DFT results

At the r²SCAN level, BaNiCuSb$_{2}$ in I$\bar{4}$m2, #119 shows an ω$_{p}$ of 3.67 eV, a root-mean-square Fermi velocity of 5.70 ×10⁵ m/s, a bulk resistivity × electron mean free path of 21.5 ×10⁻¹⁶ Ω m², a smallest intraband plasma frequency of 3.02 eV, a highest plasma frequency ω$_{p}$ in any direction of 3.95 eV and a resistivity × MFP along the best axis of 19.0 ×10⁻¹⁶ Ω m². According to r²SCAN+rVV10, La$_{2}$AgAlSe$_{5}$ in Cmc2$_{1}$, #36 has a mean Ag Bader volume of 19.3 Å³, a mean La Bader volume of 21.6 Å³, a mean Al Bader volume of 6.3 Å³ and a mean Se Bader volume of 30.6 Å³. According to r²SCAN+U+rVV10, CsBiCuCl$_{6}$ in C2, #5 has a V/N of 33.0 Å3/atom. At the r²SCAN+rVV10 level, C4H6Cl2CuN2O2 in Pc shows a stiffness matrix element C$_{44}$ of 9.4 GPa, a stiffness matrix element C$_{55}$ of 11.4 GPa, a stiffness matrix element C$_{66}$ of 8.5 GPa, a stiffness matrix element C$_{15}$ of 7.6 GPa, a stiffness matrix element C$_{25}$ of 1.6 GPa and a stiffness matrix element C$_{35}$ of 6.2 GPa.